Computed values

Compound	Symmetry	System	Functional	Remark	Result
BiRb₃	#225	2 GPa	DFT (LDA)	-	volume 37 Å^3/atom
BiSr₂H	#123	-	DFT-PBE	without LO-TO splitting	highest phonon wavenumber at q = 0 (without LO–TO splitting) 591 cm^-1
Mo₂Si₅C₇	#160	-	PET-OMAD-S (machine-learned potential)	-	compression modulus 217 GPa
NiFeO3	R32	-	PET-OMat-S (machine-learned potential)	-	lowest optical phonon frequency at Γ (imaginary shown as negative) 137.5 cm^-1
In₄PO₄I	#12	-	DFT (LDA)	doubtful: it includes the strain energy of another functional's geometry	formation energy -1.2 eV atom⁻¹
ordered Sn₀.₅Si₀.₅O₂	#164	-	DFT (LDA)	-	formation energy -2.1 eV atom⁻¹
ordered MgS₀.₅Se₀.₅	#115	-	DFT (LDA)	-	orientationally averaged electronic relative permittivity εr,∞ 4.469; zero-frequency electronic refractive index (directional average) 2.114; signed birefringence (nε − nω) 0.000
AlScYN₃	#12	-	optB88-vdW	-	hole effective mass mh* harmonically averaged over directions 0.411 m_0
TiW	Cmmm	-	EAM (force field)	without LO-TO splitting	highest phonon wavenumber at q = 0 (without LO–TO splitting) 285 cm^-1
VGaS₂Se₂	#187	-	PBE+D3(BJ)	-	volume 19 Å^3/atom
CuNa₂CsSe₂	#99	cell parameters taken from CsNa₂CuTe₂	DFT-PBEsol	-	average nearest-neighbor distance ⟨dNN⟩ 2.748 Å; average Se-site bond length (first coordination sphere) 2.725 Å
In3Ga	Cmmm	at 4 GPa	DFT-r2SCAN	without LO-TO splitting	highest phonon wavenumber at q = 0 (without LO–TO splitting) 144 cm^-1